Calculated properties

compound	space group	system	method	electron affinity (semilocal DFT) [eV]	IE (semilocal DFT) [eV]
SrPb3S4	R-3m	(01-18) surface	r²SCAN+rVV10	3.10	4.28